Computed values

With r2SCAN meta-GGA, we obtain for rock salt AlN with Be on 12.5% of the cation sites and compensating vacancies on 4.17% of the N sites (stress-free, one quasi-random Al42Be6N46 cell) (remark: the same calculation in HSE06 missed its lab check) a calculated band gap (counting any defect levels) of 2.01 eV.

Calculations on wurtzite Al0.67Sc0.33N with B on 2.08% of the cation sites (stress-free, one quasi-random Al31Sc16BN48 cell) with HSE06 hybrid DFT (remark: the same calculation in r2SCAN+rVV10 missed its lab check) yield an optical permittivity perpendicular to c of 4.76 and an optical permittivity along c of 4.99.